Simulation summary

SevenNet-l3i5 (machine-learned potential) run on AgGaSTe (space group I2_12_12_1) finished: V/N = 27 Å3/atom